## film of Pt3Sn(111) on lithium niobate-structured LiNbO3(11−20)
r²SCAN+rVV10 with HSE06 band edges results
φBn: 1.09 eV